Simulation summary

Crystal & Space group & System & Theory & Remark & ¹³⁹La isotropic hyperfine coupling constant [MHz] & Anisotropic ¹³⁹La hyperfine coupling constant b (A∥ = a + 2b) [MHz] \\
\hline
hexagonal La₂O₃ & P3̄m1, No. 164 & V_La, charge 0, spin 1/2, about C1 symmetry, nucleus: La with 7 O at 2.27 to 2.93 Å, 4.74 Å from the atom with the most spin & HSE06 & a lower, rearranged state exists; the state is in doubt; the isotropic part lacks core polarization & 2.49 & 0.50 \\